First-principles data

Q: What does r2SCAN give for sodium bismuth tetrafluoride (P4/mmm)?
A: The hole self-trapping energy is 1.18 eV and the depth of the self-trapped hole's level is 2.74 eV.

Task: estimate the HSE06 result for NaYTe2 (R-3m).
Answer: computed band gap 1.90 eV

Q: What does learned potential, on a structure that it relaxed and DFT didn't give for the (111) surface of Pr2Ni3As4 (P-4m2)?
A: The adsorption energy of C by a learned potential, which relaxed the structure is 2.93 eV, the adsorption energy of CH3 by a learned potential, which relaxed the structure is 0.39 eV and the adsorption energy of C less that of CH3 by a learned potential, which relaxed the structure is 2.53 eV.

Q: What does HSE06 give for caesium tetraiodomercurate (P2_1/m)?
A: The computed band gap is 2.83 eV.

Task: estimate the r²SCAN+rVV10 result for the (110) Rb2YbI2Cl2 surface (I4/mmm) (remark: may be polar).
Answer: surface energy 0.51 J/m²

Task: estimate the r2SCAN result for YScAl2O6 (Pmn2_1).
Answer: volume 9.8 Å³ per atom

Q: What does r2SCAN give for Na7Lu8CuS16 (Cm)?
A: The volume is 21.4 Å³ per atom.

Q: What does r2SCAN give for the (10-11) surface of Ti5Si3 (P63/mcm)?
A: The work function is 3.55 eV.
When Ti5Si3 (P63/mcm) is measured, the work function is 3.71 eV.

Q: What does VASP (PBEsol with hybrid band edges) give for GaP with 10^17.24 zinc dopant atoms per cubic centimetre, synthesized at 710 °C with the anion share set to 0.5 (remark: in holes, at the solubility limit)?
A: The log10 of the doping limit per cm³ is 18.79.

Task: estimate the r2SCAN result for WReB4 (P-6m2).
Answer: energy of formation -0.40 eV per atom

Q: What does r²SCAN+rVV10 give for the (001) surface of ZrPdGe (Pnma)?
A: The work function is 4.31 eV.

Q: What does LDA give for AcPt2Ge (Cmcm)?
A: The energy of formation is -0.98 eV per atom.

Task: estimate the r²SCAN+rVV10 result for mercury thioindate (P2_1/m).
Answer: density 5.37 g/cm³, energy above competing phases 55 meV/atom and cohesive energy 3.22 eV/atom
When HgIn2S4 (spinel, Fd-3m) is measured, the density is 5.79 g/cm³ (directly measured density).

Task: estimate the PBE result for HO–Si–NH–Si(O)–OCH3 dimers at +2% strain.
Answer: strain and crowding energy 0.24 eV per dimer and ionisation energy 3.71 eV

Task: estimate the HSE (25% exact exchange in Si, 33% in Ge) defect energies with mass action result for Si, doped with 10^19.45 cm⁻³ B, grown at 1200 °C (remark: an upper limit).
Answer: log10 of the compensating charge per cm³ 12

Q: What does r²SCAN+rVV10 give for PbCuAsS3 (Pmn2_1)?
A: The density is 5.43 g/cm³, the energy above competing phases is 12 meV/atom and the cohesive energy is 3.64 eV/atom.
In the lab, PbCuAsS3 (Pmn21) shows a density of 5.44 g/cm³ (seligmannite).

Task: estimate the PBE result for the (221) LaPt3 surface (Pm-3m).
Answer: surface energy 0.94 J/m²

Task: estimate the r2SCAN result for the (10-13) CaAuPb surface (P-6m2) (another cut).
Answer: surface energy 0.73 J/m²

Task: estimate the r2SCAN result for GaN: GaN with 1 C added and 2 N removed, in charge state −1, structure 6dc5cc.
Answer: energy from the start -4.88 eV

Task: estimate the r²SCAN+rVV10 result for ThGeSe (P21/m).
Answer: net moment 0.00 μB per atom

Q: What does r2SCAN give for the (102) Mg2Au surface (Pnma)?
A: The surface energy is 0.93 J/m².

Task: estimate the r2SCAN result for DyPt2Si2 (I4/mmm).
Answer: volume 17.0 Å³ per atom

Task: estimate the r2SCAN result for NaLiMoO4 (Cmcm).
Answer: net moment 0.00 μB per atom

Q: What does PBE give for CaNb2CN2 (P-3m1)?
A: The net moment is 0.00 μB per atom.